First-principles data

With HSE12s, we obtain for Nb2Pd [Fmmm] (biaxial ε_∥ = -0.5%, (100) plane) a calculated band gap of 0.00 eV. Experiment gives unstrained SiO2 (amorphous) a band gap of 8.9 eV (approximate). With DFT (PBEsol), we obtain for β-cristobalite SiO2 [I-42d] (+3% biaxial strain in the (100) plane) a calculated band gap of 5.56 eV. Calculations on half-Heusler ZrRhSb (biaxial ε_∥ = +1%, (110) plane) with DD-RSH-CAM yield a calculated band gap of 1.23 eV. With HSEsol, we obtain for Hg4SSe3 [R3m] a calculated band gap of 0.00 eV. Calculations on Ga4AlBN6 [R3] (+2% uniaxial strain along [0001]) with DD-r2SCANH yield a calculated band gap of 4.44 eV. Calculations on CoAgNi4Ga2 [I4/mmm] with r2SCAN+rVV10 yield a calculated band gap of 0.00 eV. With hybrid DFT (HSE06), we obtain for Hf2TiN [Immm] a calculated band gap of 0.00 eV. Calculations on CsMg4SbBi2 [P4/mmm] with DFT (r2SCAN) yield a calculated band gap of 1.25 eV.